DFT results

| compound | symmetry | case | theory | remark | result |
|---|---|---|---|---|---|
| Si(110) with an overlayer of SiO2 | - | Si atom (bonded to 4 Si at 2.35 to 2.36 Å; 2.5 Å from the defect's centre; 8.4 Å into the Si from the interface) at interstitial H (charge -1; 8.2 Å into the Si from the interface) in a stack | HSE06 ΔSCF | atoms' shifts narrowly missed their lab check; one small model of the interface; the frozen core made Si's shifts 12% too large in test molecules | core-level Si 2p binding-energy shift (relative to the same atom without the defect) -0.38 eV |
| nitrided 4H-SiC(11-20)/SiO2 stack | - | Si atom (bonded to 4 C at 1.88 to 1.90 Å; 6.8 Å into the 4H-SiC from the interface) in a stack | r2SCAN ΔSCF on HSE06 geometries | atoms' shifts narrowly missed their lab check; one small model of the interface; the frozen core made Si's shifts 12% too large in test molecules | core-level Si 2p binding-energy shift (relative to the mean line inside the 4H-SiC) -0.01 eV |
| diamond cubic Si | Fd-3m | Al on Si's site next to interstitial C, charge -1, atom: Si with 1 C at 1.80 Å, 3 Si at 2.33 to 2.44 Å and 1 Al at 2.63 Å, 1.8 Å from the defect | HSE06 ΔSCF on r2SCAN geometries | such values missed their lab check; one k-point can split like atoms by about 0.3 eV; the frozen core may make Si's shifts 10 to 20% too large | core-level Si 2p binding-energy shift (relative to the perfect crystal) -0.21 eV |
| HfO2/SiO2 on a (001)-oriented silicon substrate | - | Si atom (bonded to 4 O at 1.60 to 1.63 Å; 2.5 Å into the amorphous SiO2 from the SiO2/HfO2 interface nearest the channel's upper face) in a stack | PBEsol ΔSCF on HSE06 geometries | atoms' shifts narrowly missed their lab check; one small model of the interface; the frozen core made Si's shifts 12% too large in test molecules; includes this model's interface dipole | core-level Si 2p binding-energy shift (relative to the mean line inside the Si) 3.32 eV; initial-state part of the Si 2p shift (relative to the mean line inside the Si) 1.26 eV; final-state (screening) part of the Si 2p shift (relative to the mean line inside the Si) 2.06 eV |
| alpha-quartz SiO2 | P3221 | P on Si's site next to a vacancy of Si, charge -3, atom: Si with 5 O at 1.63 to 1.83 Å, 1.8 Å from the defect | PBEsol ΔSCF on r2SCAN geometries | such values missed their lab check; an unsure alignment; the frozen core may make Si's shifts 10 to 20% too large | core-level Si 2p binding-energy shift (relative to the perfect crystal) -2.17 eV |
| SiO2/Si0.75Ge0.25(110) strained to Si | - | Si atom (bonded to 3 O at 1.62 to 1.64 Å and 1 Si at 2.54 Å; 1.4 Å from the defect's centre; 2.2 Å into the amorphous SiO2 from the interface) at an O vacancy (charge 0; 0.9 Å into the amorphous SiO2 from the interface) in a stack | PBEsol ΔSCF on HSE06 geometries | atoms' shifts narrowly missed their lab check; one small model of the interface; the frozen core made Si's shifts 12% too large in test molecules; includes this model's interface dipole | core-level Si 2p binding-energy shift (relative to the mean line inside the Si0.75Ge0.25 without the defect) 2.56 eV; initial-state part of the Si 2p shift (relative to the mean line inside the Si0.75Ge0.25 without the defect) 1.49 eV; final-state (screening) part of the Si 2p shift (relative to the mean line inside the Si0.75Ge0.25 without the defect) 1.07 eV |
| β-trisilicon tetranitride | P6_3/m, hexagonal | Si-on-N antisite defect (SiN), charge +1, on the N site with 3 Si at 1.73 Å, atom: Si with 4 N at 1.72 to 1.87 Å, 2.9 Å from the defect | HSE06 ΔSCF on r2SCAN geometries | such values missed their lab check; the frozen core may make Si's shifts 10 to 20% too large | core-level Si 2p binding-energy shift (relative to the perfect crystal) 0.94 eV |